Computed values

ZrTa2C3 in C2/c, #15 was studied in DFT-PBEsol (remark: doubtful: it includes the strain energy of another functional's geometry), where its ΔE relative to the Immm configuration equals -0.385 meV per atom.